Calculated properties

triclinic Nb$_2$TiO$_5$ (space group P$\bar{1}$, #2) | r²SCAN+U | formation energy: -2.90 eV atom⁻¹
monoclinic AgSbTe$_3$ (space group C2/m, #12) | r²SCAN+rVV10 | formation energy: -0.05 eV atom⁻¹
orthorhombic FeMn$_2$Nb$_3$Si$_3$ (space group Amm2, #38) | r²SCAN+rVV10 | formation energy: -0.60 eV atom⁻¹
Ti2ZnGeS6 (space group Pm, #6) | r²SCAN+rVV10 | formation energy: -1.13 eV atom⁻¹
DyNiPtO4 (space group C2) | r²SCAN+U | formation energy: -1.98 eV atom⁻¹
triclinic RuBa$_3$P$_3$ (space group P1, #1) | r2SCAN | formation energy: -1.13 eV atom⁻¹
orthorhombic NbSrO$_2$ (space group Immm, #71) | r2SCAN | formation energy: -2.50 eV atom⁻¹
triclinic SnGe$_2$O$_5$ (space group P$\bar{1}$, #2) | r²SCAN+rVV10 | formation energy: -1.75 eV atom⁻¹
monoclinic PdMgSb$_2$Te$_2$ (space group P2$_1$, #4), spin polarisation off | r²SCAN+rVV10 | formation energy: -0.37 eV atom⁻¹
monoclinic Ga$_3$ScO$_3$ (space group C2/m, #12) | r2SCAN | formation energy: -2.05 eV atom⁻¹
orthorhombic Co$_2$Fe$_2$ZrSi$_2$ (space group Pnnm, #58) | r2SCAN | formation energy: -0.49 eV atom⁻¹
tetragonal ZrHfFeS$_5$ (space group P4/nmm, #129) | r²SCAN+rVV10 | formation energy: -1.18 eV atom⁻¹
tetragonal CuPd$_4$Ni$_3$ (space group P4mm, #99) | r2SCAN | formation energy: -0.02 eV atom⁻¹
ScSiO2N (space group Pna21) | r2SCAN | formation energy: -2.56 eV atom⁻¹
triclinic SnBaSb$_2$S$_6$ (space group P$\bar{1}$, #2) | r2SCAN | formation energy: -0.80 eV atom⁻¹
monoclinic TiLi$_3$CsS$_4$ (space group P2$_1$/m, #11) | HSEsol | formation energy: -1.50 eV atom⁻¹